When W migration by the interstitial mechanism in TiSi (Pnma) (axes b < c < a) is calculated with optB86b-vdW on r2SCAN geometries (remark: not checked against measurements), the energy cost of the true interstitial over the most stable form, where it replaces a host atom on its site is 0.74 eV.
When Ni_{i} migration in TaB2 (P6/mmm) is calculated with RPBE on r2SCAN geometries (remark: not checked against measurements), the energy cost of the true interstitial over the most stable form, where it replaces a host atom on its site is 2.82 eV.
When Ge_{i} migration in NbB2 (P6/mmm) is calculated with r2SCAN (remark: not checked against measurements; the ideal crystal is unstable in this method), the energy cost of the true interstitial over the most stable form, where it replaces a host atom on its site is 3.30 eV.
When Bi_{i} migration in WN (Pm-3m) is calculated with optB86b-vdW on r2SCAN geometries (remark: not checked against measurements), the energy cost of the true interstitial over the most stable form, where it replaces a host atom on its site is 2.19 eV.